DFT results

formula & symmetry & functional & shear modulus [GPa] & Young's modulus [GPa] \\
\hline
Zr₄W₃Re₅ & #38 & DFT (r2SCAN) & 75 & 204 \\
LiPd2ScTe2 & P-4m2 & r²SCAN+rVV10 & 31 & 83 \\
CoNi₉ & #63 & DFT (r2SCAN) & 91 & 239 \\
LiAlCr₃VO₈ & #160 & r²SCAN+U & 85 & 219 \\